Calculated properties

Formula  Space group  System  Method  Density of states N(E) averaged over approximately E_F ± 0.4 eV [states/eV per atom]
Nb5WCN5  #8  neutral Nb vacancy defect (site 1 of 5), 36 atoms per supercell  r2SCAN meta-GGA  0.233